Simulation summary

silicon substituted on the hafnium site at the 180° domain wall on (100) in ferroelectric Pca2_1 Hf0.5Zr0.5O2, tetragonal distortion pattern retained, polar layers in registry, alternating (001) cation planes, q = 0, defect at fractional coordinates (0, 0, 0) of the nonpolar parent, 51 Å² of wall per defect | PBEsol on r²SCAN+rVV10 geometries (remark: not checked against measurements; the defect partly reverses its neighbours; the wall slides freely from some places; the fixed cell favours places midway through a step; the wall is held partway through a step, so it depends on the defects' spacing) | energy of attraction between the defect and the domain wall (negative if they repel) 0.325 eV
Y in place of Zr at the 180° domain wall on (100) in polar orthorhombic (Pca21) ZrO2, with the tetragonal pattern kept and the polar layers in register, charge -1, defect at (0, 0, 0) of the non-polar parent's cell, one defect per 51 Å² of wall | LDA on r²SCAN+rVV10 geometries (remark: not checked against measurements; the fixed cell favours places midway through a step; uncorrected for its images' field, which can attract the wall) | energy of attraction between the defect and the domain wall (negative if they repel) 0.052 eV
lanthanum substituted on the zirconium site at the 180° domain wall on (010) in ferroelectric Pca2_1 ZrO2, Pbca-like wall, tetragonal mode reversed, polar layers in registry, charge state -1, defect at (0, 0, 0) in the nonpolar parent cell, one defect per 54 Å² of wall | PBEsol on r²SCAN+rVV10 geometries (remark: not checked against measurements; uncorrected for its images' field, which can attract the wall) | energy of attraction between the defect and the domain wall (negative if they repel) 0.073 eV | absolute energy difference between the two domains 0.000 eV
Ti in place of Hf at the 180° domain wall on (010) in polar orthorhombic (Pca21) Hf0.5Zr0.5O2, with the tetragonal pattern reversed and the polar layers in register, which is locally Pbca, cations ordered in planes that alternate along c, charge 0, defect at (0, 0, 0) of the non-polar parent's cell, one defect per 53 Å² of wall | r²SCAN+rVV10 (remark: not checked against measurements) | energy of attraction between the defect and the domain wall (negative if they repel) -0.004 eV | absolute energy difference between the two domains 0.000 eV
V_O at the 180° domain wall parallel to (010) in the polar orthorhombic Pca2₁ phase of Hf0.5Zr0.5O2, tetragonal pattern preserved, polar layers aligned, layered cation ordering along c, charge state +1, defect at (0.25, 0.75, 0.25) in the nonpolar parent cell, 3-fold coordinated O site, one defect per 53 Å² of wall area | LDA on r²SCAN+rVV10 geometries (remark: not checked against measurements; the wall slides freely from some places; the wall is held partway through a step, so it depends on the defects' spacing; uncorrected for its images' field, which can attract the wall) | energy of attraction between the defect and the domain wall (negative if they repel) 0.196 eV
substitutional Mg on the Al site at the 180° domain wall lying in the (10-10) plane of wurtzite AlN, IDB* in the zigzag orientation, +4% equibiaxial strain transverse to the polarization, -1 charge state, 94 Å² of boundary per defect | PBEsol on r²SCAN+rVV10 geometries (remark: not checked against measurements; uncorrected for its images' field, which can attract the wall) | energy of attraction between the defect and the domain wall (negative if they repel) 0.136 eV | absolute energy difference between the two domains 0.000 eV
hafnium substituting for titanium at the 180-degree domain wall on (100) in tetragonal BaTiO3, epitaxially strained to SrTiO3 (a and b fixed), charge state q = 0, defect at fractional coordinates (0.5, 0.5, 0.5) of the non-polar parent cell, one defect per 65 Å² of wall | r²SCAN on r²SCAN+rVV10 geometries (remark: not checked against measurements) | energy of attraction between the defect and the domain wall (negative if they repel) 0.026 eV | absolute energy difference between the two domains 0.000 eV
a vacancy of N at the 180° domain wall on (21-30) in wurtzite GaN, an IDB* with a kink every 2½ cells, whose step moves those kinks, charge +1, one defect per 87 Å² of wall | r²SCAN on r²SCAN+rVV10 geometries (remark: not checked against measurements; uncorrected for its images' field, which can attract the wall) | energy of attraction between the defect and the domain wall (negative if they repel) 0.302 eV | absolute energy difference between the two domains 0.000 eV
a vacancy of O at the 180° domain wall on (100) in polar orthorhombic (Pca21) HfO2, with the tetragonal pattern reversed and the polar layers in register, charge 0, defect at (0.25, 0.75, 0.25) of the non-polar parent's cell, 3-fold O site, one defect per 51 Å² of wall | r²SCAN on r²SCAN+rVV10 geometries (remark: not checked against measurements; the wall slides freely from some places) | energy of attraction between the defect and the domain wall (negative if they repel) 0.338 eV
paired Sc_Al substituents at the 180° DW on (10-10) in wz-AlN, zigzag IDB* with a defect of charge 0 per 93 Å² of wall, located at (0.333, 0.667, 0) and (-0.333, 0.333, -0.5) in non-polar parent coordinates | HSE06 on r²SCAN+rVV10 geometries (remark: not checked against measurements) | energy of attraction between the defect and the domain wall (negative if they repel) 0.158 eV | absolute energy difference between the two domains 0.000 eV
scandium replacing aluminum paired with oxygen replacing nitrogen at the 180-degree domain wall on (21-30) in wurtzite AlN, IDB* inversion domain boundary, kinks every 2½ unit cells, wall step by motion of these kinks, defect charge +1, positions (0.333, 0.667, 0) and (-0.333, 0.333, 0) in units of the nonpolar parent's lattice vectors, 1 defect per 82 Å² of wall | r²SCAN+rVV10 (remark: not checked against measurements; uncorrected for its images' field, which can attract the wall) | energy of attraction between the defect and the domain wall (negative if they repel) 0.185 eV | absolute energy difference between the two domains 0.000 eV
Al in place of Hf at the 180° domain wall on (010) in polar orthorhombic (Pca21) Hf0.5Zr0.5O2, with the tetragonal pattern reversed and the polar layers in register, which is locally Pbca, cations ordered in planes that alternate along c, charge -1, defect at (0, 0, 0) of the non-polar parent's cell, one defect per 53 Å² of wall | HSE06 on r²SCAN+rVV10 geometries (remark: not checked against measurements; uncorrected for its images' field, which can attract the wall) | energy of attraction between the defect and the domain wall (negative if they repel) 0.002 eV | absolute energy difference between the two domains 0.020 eV